Calculated properties

Within RPBE//rev-vdW-DF2, the reaction H2* → 2 H* on Ru(0001) precovered with 1.3 dmpd per nm² (1.59 nm² cell, dmpd: 2,4-dimethylpentadienyl) (remark: the clean surface's cell may differ in width) is found to have a ΔΔE_TS (covered − clean, each vs. gas phase) of 0.09 eV.